Computed values

ScPd2Ga (space group P63/mmc), (10-10) facet, 11.1 Å thin film
functional: BEEF-vdW
electron work function: 3.98 eV

ScZrIrAg (space group F-43m), (110) surface, 7.0 Å film
functional: DFT (PBEsol)
electron work function: 3.91 eV

InPd4Sb3, (010) film, thickness ≈ 11 Å, indices referred to the ordered cell
functional: DFT (r2SCAN)
remark: doubtful: this method may have relaxed the cell to another structure than the given one
electron work function: 5.02 eV

IrGa2 (space group P-62m), (10-10) facet, 6.1 Å thin film
functional: DFT (r2SCAN)
electron work function: 4.84 eV

Zr2V3Ru (space group P63/mmc), (10-10) facet, 9.0 Å thin film
functional: SG4
electron work function: 3.47 eV

ThRh2B2C (space group I4/mmm), (1 0 0) facet, 5.8 Å thin film
functional: hybrid DFT (HSE06)
electron work function: 4.05 eV

Sc2Au3Ag (space group P4mm), (110) surface, 12.4 Å film
functional: SCAN+rVV10
electron work function: 4.37 eV

Hf2Rh2Au (space group P4/mbm), (1 0 0) facet, 11.0 Å thin film
functional: optB86b-vdW
electron work function: 4.04 eV

Hf4Ru3Ir (space group I4/mmm), (1 0 0) facet, 11.4 Å thin film
functional: DFT (PBEsol)
electron work function: 4.46 eV

Sc3PdGa2, (101) film, approximately 9 Å thick, {310} in cubic notation, with indium replacing the outermost gallium
functional: DFT (PBEsol)
electron work function: 3.50 eV

La2Ru2Ga2C, (100) film, thickness ≈ 13 Å, indices referred to the ordered cell
functional: DFT (PBEsol)
electron work function: 3.74 eV

Pt3Sn4 (space group C2/m), (1 1 0) facet, 8.0 Å thin film
functional: hybrid DFT (HSE06)
electron work function: 4.62 eV